Simulation summary

When Nb at an interstitial site in diamond cubic Si [Fd3̄m, no. 227] (charge +2, spin 3/2, about Td symmetry, nucleus: Si with 4 Si at 2.35 to 2.44 Å and 1 Nb at 2.79 Å, 2.79 Å from the atom with the most spin, mean of 6 alike) is calculated with PBEsol on HSE06 geometries (remark: sensitive to the k-mesh; the isotropic part lacks core polarization), the isotropic ²⁹Si hyperfine coupling a is -1.42 MHz and the axial ²⁹Si hyperfine coupling b (A∥ = a + 2b) is -3.06 MHz.